Simulation summary

[r2SCAN meta-GGA] SrY₂O₄ (strontium yttrate) [Cmcm, #63], at 300 kelvin: cubic forces at classical thermal displacements percent of harmonic = 15, four phonon percent of heat carrying phonons scattering = 10, tunnelling percent of conductivity = 4
[r2SCAN+rVV10] NbOI₃ (niobium oxide triiodide) [C2, #5], at 600 kelvin: cubic forces at classical thermal displacements percent of harmonic = 26, four phonon percent of heat carrying phonons scattering = 27, tunnelling percent of conductivity = 7
[r2SCAN+rVV10] SrCaMgSbAs [Cmc2₁, #36], at 600 kelvin: cubic forces at classical thermal displacements percent of harmonic = 26, four phonon percent of heat carrying phonons scattering = 9, tunnelling percent of conductivity = 10
[r2SCAN+U] CrMoF₆ [R3̄, #148], at 600 kelvin: cubic forces at classical thermal displacements percent of harmonic = 25, four phonon percent of heat carrying phonons scattering = 16, tunnelling percent of conductivity = 9
[r2SCAN meta-GGA] Hf₃AlN [Cmcm, #63], at 300 kelvin: cubic forces at classical thermal displacements percent of harmonic = 13, four phonon percent of heat carrying phonons scattering = 10, tunnelling percent of conductivity = 0.00
[r2SCAN meta-GGA] Tb₃ONSe₂ [C2/m, #12], at 600 kelvin: cubic forces at classical thermal displacements percent of harmonic = 22, four phonon percent of heat carrying phonons scattering = 18, tunnelling percent of conductivity = 10
[r2SCAN meta-GGA] SrGa2S4 [I422], at 600 K: cubic forces at classical thermal displacements percent of harmonic = 25, four phonon percent of heat carrying phonons scattering = 16, tunnelling percent of conductivity = 10
[r2SCAN meta-GGA] CaO (calcia) [P6₃/mmc, #194], at 300 kelvin: cubic forces at classical thermal displacements percent of harmonic = 14, four phonon percent of heat carrying phonons scattering = 9, tunnelling percent of conductivity = 6
[r2SCAN meta-GGA] chalcopyrite BeGeAs₂, at 600 kelvin: cubic forces at classical thermal displacements percent of harmonic = 21, four phonon percent of heat carrying phonons scattering = 13, tunnelling percent of conductivity = 1
[r2SCAN+rVV10] γ-Sr₂GeSe₄, at 300 kelvin: cubic forces at classical thermal displacements percent of harmonic = 19, four phonon percent of heat carrying phonons scattering = 15, tunnelling percent of conductivity = 28
[r2SCAN meta-GGA] CuAl₅Se₈ [F4̄3m, #216], at 600 kelvin: cubic forces at classical thermal displacements percent of harmonic = 25, four phonon percent of heat carrying phonons scattering = 11, tunnelling percent of conductivity = 14
[r2SCAN meta-GGA] Ti5Al2C3 [R-3m], at 300 K: cubic forces at classical thermal displacements percent of harmonic = 12, four phonon percent of heat carrying phonons scattering = 12, tunnelling percent of conductivity = 1
[r2SCAN meta-GGA] CdGeAsP [Cc, #9], at 300 kelvin: cubic forces at classical thermal displacements percent of harmonic = 17, four phonon percent of heat carrying phonons scattering = 11, tunnelling percent of conductivity = 1
[r2SCAN meta-GGA] Ca2NbO3N [Cmc21], at 300 K: cubic forces at classical thermal displacements percent of harmonic = 14, four phonon percent of heat carrying phonons scattering = 4, tunnelling percent of conductivity = 5
[r2SCAN meta-GGA] TaON (tantalum oxide nitride) [C2/m, #12], at 300 kelvin: cubic forces at classical thermal displacements percent of harmonic = 13, four phonon percent of heat carrying phonons scattering = 6, tunnelling percent of conductivity = 4
[r2SCAN+U] Cr2ReO6 [P42/mnm], at 600 K: cubic forces at classical thermal displacements percent of harmonic = 19, four phonon percent of heat carrying phonons scattering = 4, tunnelling percent of conductivity = 3